When CsRb2Au3As2 (R-3m) is calculated with PET-OMAD-S+D3(BJ) (machine-learned potential), the G_Hill is 10.44 GPa, the VRH Young's modulus is 27.98 GPa, the stiffness matrix element C11 is 44.30 GPa, the stiffness matrix element C12 is 15.87 GPa, the stiffness matrix element C13 is 21.92 GPa and the stiffness matrix element C33 is 59.54 GPa.